Simulation summary

At the HSE12s level, a sheet of Ge2SeTe (+3% uniaxial strain along a shortest lattice vector) shows a computed lowest direct bandgap of 1.057 eV and a harmonic average of the effective mass of holes over crystal directions of 0.106 m₀.

At the DFT-HSE06 level, Sn2BO3Br in P321 shows a computed lowest direct bandgap of 3.564 eV, a G_VRH of 16.45 GPa, a Young's modulus (Voigt–Reuss–Hill average) of 42.70 GPa, an elastic stiffness c11 of 80.36 GPa, an elastic stiffness c12 of 47.00 GPa and an elastic stiffness c13 of 15.35 GPa.

According to Hartree-Fock, C22H24S2 in P-1 has a computed lowest direct bandgap of 8.647 eV.

At the SCAN+rVV10 level, Ga3AlTeSe3 in P3m1 shows a computed lowest direct bandgap of 0.873 eV.

According to DFT-PBEsol, RbKCl2F12 in R-3 ((11-20) in-plane biaxial strain of +1%) has a computed lowest direct bandgap of 3.328 eV.

According to SOGGA, Ga5Al3P8 in Amm2 (-1% [001] uniaxial strain) has a computed lowest direct bandgap of 1.282 eV.

At the SCAN0 level, H2HgF4 in C2/m shows a computed lowest direct bandgap of 6.056 eV.

According to mBJ, HgMg7S6Se2 in P3m1 has a computed lowest direct bandgap of 2.268 eV.